formula, symmetry, functional, remark, ω_max(Γ) [cm^-1]
BaRh₂(P₂O₇)₂, "P1̄, No. 2", DFT-r2SCAN, without LO-TO splitting, 1216
Co2C, Pnnm, DFT-r2SCAN, without LO-TO splitting, 688
CuAlP₂Se₆, "R3, No. 146", r2SCAN+rVV10, without LO-TO splitting, 486
YScO3, P63/mmc, DFT-r2SCAN, without LO-TO splitting, 694
Ba₃Ge₆O₁₂N₂, "P3̄, No. 147", DFT-r2SCAN, without LO-TO splitting, 865
Ag₂ZnSnS₄, "I4̄, No. 82", DFT-r2SCAN, without LO-TO splitting, 340
La₅InTe₈, "I4̄, No. 82", r2SCAN+rVV10, without LO-TO splitting, 133
Ag₂SiTe₃, "Cmc2₁, No. 36", r2SCAN+rVV10, without LO-TO splitting, 371
CoNiSi4, P4/mmm, DFT-r2SCAN, without LO-TO splitting, 437
CaLaAl3O7, P21, DFT-r2SCAN, without LO-TO splitting, 908
Mn3Cr3O8, C2/m, r2SCAN+U, without LO-TO splitting, 661
CuSn(NH3)2(OH)6, P-1, r2SCAN+rVV10, without LO-TO splitting, 3536
Ba2SrIn2As4, C2/m, r2SCAN+rVV10, without LO-TO splitting, 218
MgZrCl₆, "P3̄1c, No. 163", r2SCAN+rVV10, without LO-TO splitting, 386
RbVO(PO₄), "P2₁2₁2₁, No. 19", r2SCAN+U, without LO-TO splitting, 1157
Ag₃NbSe₂S₂, "Cmm2, No. 35", r2SCAN+rVV10, without LO-TO splitting, 386
Y₂Sn₅, "Pmmn, No. 59", DFT-r2SCAN, without LO-TO splitting, 180
MnGaF₅·2H₂O, "Imma, No. 74", r2SCAN+U, without LO-TO splitting, 3629
Cu₂InAlS₄, "I4̄, No. 82", DFT-r2SCAN, without LO-TO splitting, 425
PbPa₂O₆, "P3̄m1, No. 164", DFT-r2SCAN, without LO-TO splitting, 685
YMnF₇, "P2₁/c, No. 14", r2SCAN+U, without LO-TO splitting, 722
Sr₂Zn₂O₂TeS, "P3m1, No. 156", DFT-r2SCAN, without LO-TO splitting, 598
La₂Ag₂O₂TeSe, "P4mm, No. 99", DFT-r2SCAN, without LO-TO splitting, 421
BaSc₃(BO₃)₄, "R32, No. 155", DFT-r2SCAN, without LO-TO splitting, 1276
Cu₂CdSiSe₃S, "Cm, No. 8", DFT-r2SCAN, without LO-TO splitting, 461
CsHBrCl, Ima2, r2SCAN+rVV10, without LO-TO splitting, 1277
PtSi₆₄, "P4̄3m, No. 215", DFT-r2SCAN, has imaginary modes; without LO-TO splitting, 516
SrMoSbO6, P-31c, r2SCAN+U, without LO-TO splitting, 694
Sr₂Mn₂O₅, "Pbam, No. 55", r2SCAN+U, without LO-TO splitting, 646
SrZrO₃, "Cmcm, No. 63", DFT-r2SCAN, has imaginary modes; without LO-TO splitting, 799
SrYAuTe₃, "P2₁/m, No. 11", r2SCAN+rVV10, without LO-TO splitting, 184
KGeBr3, P21/m, r2SCAN+rVV10, has imaginary modes; without LO-TO splitting, 231